Zn$_{2}$Hg$_{2}$CdTe$_{5}$ [No. 1], aluminum incorporated on the zinc sublattice (site 2 of 2), sublattice concentration 1/6
functional: r2SCAN+D3(BJ)-ATM
calculated largest spacing between adjacent energy levels near the Fermi level: 0.436 eV
calculated HOMO-LUMO energy gap ΔE$_{HL}$: 0.000 eV

SnTiBa$_{2}$O$_{6}$ [No. 225]
functional: DD-r2SCANH
calculated largest spacing between adjacent energy levels near the Fermi level: 5.090 eV
calculated HOMO-LUMO energy gap ΔE$_{HL}$: 5.090 eV

AlFeF$_{6}$ [No. 163]
functional: HSE06
calculated largest spacing between adjacent energy levels near the Fermi level: 5.566 eV
calculated HOMO-LUMO energy gap ΔE$_{HL}$: 5.566 eV
maximum atom-resolved spin moment: 4.302 μB

PdK$_{2}$Te$_{2}$ [No. 12], neutral hydrogen in an interstitial position, supercell of 35 atoms
functional: HSE06
calculated largest spacing between adjacent energy levels near the Fermi level: 0.590 eV
calculated HOMO-LUMO energy gap ΔE$_{HL}$: 0.000 eV

AuNa$_{3}$O$_{2}$ [No. 136], manganese incorporated on the gold sublattice, sublattice concentration 1/8
functional: r2SCANh
calculated largest spacing between adjacent energy levels near the Fermi level: 1.810 eV
calculated HOMO-LUMO energy gap ΔE$_{HL}$: 1.810 eV
total spin moment per cell: 4 μB
maximum atom-resolved spin moment: 3.938 μB

Rb2MnBr4 [I4/mmm], S substituting for Br (next to 1 Mn), 1 in 16
functional: HSEsol
calculated largest spacing between adjacent energy levels near the Fermi level: 2.337 eV
calculated HOMO-LUMO energy gap ΔE$_{HL}$: 1.294 eV
total spin moment per cell: 1 μB
maximum atom-resolved spin moment: 4.513 μB

Cd4SSeTe2 [No. 121], polonium substitutional on sulfur (Po_{S}), 1 out of 4
functional: DD-PBE0
calculated largest spacing between adjacent energy levels near the Fermi level: 0.953 eV
calculated HOMO-LUMO energy gap ΔE$_{HL}$: 0.953 eV

AlInI$_{4}$ [No. 11], neutral interstitial indium, supercell of 24 atoms
functional: r2SCAN+rVV10
calculated largest spacing between adjacent energy levels near the Fermi level: 2.200 eV
calculated HOMO-LUMO energy gap ΔE$_{HL}$: 0.000 eV